Formula  Symmetry  Case  Theory  Remark  Result
HgSiF6  R-3  -  r²SCAN  -  shear modulus 15 GPa; Young's modulus 39 GPa
Li$_{11}$Pt$_2$Au$_2$ intermetallic  P4/mmm  -  r²SCAN  -  cell volume per atom 15.2 Å³ per atom
calcium yttrium scandium telluride CaY$_3$Sc$_4$Te$_8$  R-3m  -  r²SCAN  -  theoretical band gap E$_g$ 0.00 eV
strontium thorium vanadium oxide SrThV$_2$O$_6$  P2$_1$/m  temperature: 300  Boltzmann equation in PET-OMat, on a structure that the potential relaxed and DFT didn't  -  orientationally averaged κ$_{ph}$ at T = 300 K from the BTE with MLIP force constants 4.13 W m⁻¹ K⁻¹; κ$_L$ along the highest-κ$_L$ direction (BTE, MLIP, 300 K) 5.12 W m⁻¹ K⁻¹; lattice thermal conductivity along the least conductive direction at 300 K (BTE, machine-learned potential) 3.17 W m⁻¹ K⁻¹; highest-to-lowest directional ratio of lattice thermal conductivity κ$_l$ at 300 K obtained by solving the BTE with a machine learning potential (MLP) 1.62; average lattice thermal conductivity without isotope scattering at 300 K from the Boltzmann transport equation with a machine-learned interatomic potential 4.13 W m⁻¹ K⁻¹; average phonon linewidth-to-frequency ratio at 300 K from the Boltzmann transport equation with a machine-learned interatomic potential 2.35 %
cadmium indium tin phosphide CdIn$_2$SnP$_4$  I-42m  -  HSE  -  theoretical band gap E$_g$ 1.30 eV
TiRe$_2$Al intermetallic  Fm-3m  (211) face  r²SCAN  -  E$_{surf}$ 2.17 J/m2
Sr2CuTaO6  I4/m  -  r²SCAN+U  -  cell volume per atom 12.2 Å³ per atom
rubidium thallium copper oxide RbTl$_3$Cu$_4$O$_4$  Cm  -  r²SCAN+U  -  crystal density 7.15 g/cm³; energy above the convex hull of competing phases 13 meV/atom
ordered In$_{0.5}$Ga$_{0.5}$S  Pnma  -  r²SCAN+rVV10  -  formation energy per atom -0.70 eV atom⁻¹
O2 Te1 Y2  C2/c  -  r²SCAN  -  crystal density 5.77 g/cm³; energy above the convex hull of competing phases -110 meV/atom; E$_{coh}$ per atom 6.50 eV atom⁻¹
O3 Si1 Sr1  Pm-3m  -  HSE  -  theoretical band gap E$_g$ 4.73 eV
nickel oxide Ni$_{15}$O$_{16}$  P-1  -  r²SCAN  -  formation energy per atom -1.13 eV atom⁻¹
zirconium tin oxide ZrSnO$_4$  Cmmm  temperature: 300  r²SCAN  -  r2SCAN BTE lattice thermal conductivity along c at 300 K 39.35 W m⁻¹ K⁻¹
As1 Cd2 In6 P9 Sn2  P2  (110) face  r²SCAN+rVV10  may be polar  E$_{surf}$ 0.90 J/m2
LaMoO3  Pnma  double counting: following, bands: r2scan, kelvin: 600, wavelength: 633  r²SCAN+DMFT at 600 K with no U on the anions  -  DMFT reflectance at 633 nm 19 %; DMFT absorption coefficient at 633 nm 13.2 per μm; photon energy at α = 5 × 10⁴ cm⁻¹ for an insulator in DMFT 1.0 eV; DMFT solar absorptance of a 200 nm film 76 %
calcium tin arsenide CaSn$_2$As$_2$  R-3m  -  r²SCAN  -  cell volume per atom 26.4 Å³ per atom
ordered In$_{0.5}$Al$_{0.5}$P  I-42d  -  r²SCAN+rVV10 with the gap of HSE06, with independent particles  -  imaginary refractive index k of the film at 248 nm 2.83; n$_{film}$(248 nm) 3.81
LiMg2InS4  P2/m  -  r²SCAN  -  crystal density 3.43 g/cm³; energy above the convex hull of competing phases 66 meV/atom; E$_{coh}$ per atom 3.73 eV atom⁻¹
scandium manganese cobalt antimonide ScMn$_3$Co$_4$Sb$_4$  P-43m  -  r²SCAN  -  shear modulus 62 GPa; Young's modulus 153 GPa
magnesium gold vanadium oxide Mg$_4$AuV$_3$O$_{12}$  I-42d  -  HSE  -  net spin moment 0.00 μ_B/atom
Be1 F6 Ge1  R-3  -  HSE  -  theoretical band gap E$_g$ 8.60 eV
ScPt2Al  P63/mmc  -  r²SCAN  -  cell volume per atom 16.9 Å³ per atom
Sb1 Se2 Tl1  Fd-3m  -  r²SCAN+rVV10  -  net spin moment 0.00 μ_B/atom
lithium nickel oxide LiNi$_{12}$O$_{13}$  R-3  -  r²SCAN  -  shear modulus 96 GPa; Young's modulus 251 GPa